First-principles data

low-cristobalite SiO₂(101) carrying 4.9 single (Q³) SiOH groups per 100 Å², reaction O-H* + O-Sn(NMe2)3* → (O)2Sn(NMe2)2* + HNMe2 (later ligand exchange; following O-H* + Sn(NMe2)4 → O-Sn(NMe2)3* + HNMe2; the grafted Sn is bonded to one O of the surface), simulation box cross-sectional area: 1.63 nm2 by HSE06-D3(BJ)//r2SCAN+rVV10 (remark: r2SCAN+rVV10 missed its lab check on barriers; a higher saddle may lie on the way; the saddle covers only a later part of the step) -> activation barrier 0.26 eV, overall barrier (largest rise from any state to a later one, desorption included) 0.26 eV